With r2SCAN, we obtain for B₃AsO₆ (space group P2₁2₁2₁) an atomic volume of 13.7 Å³/atom.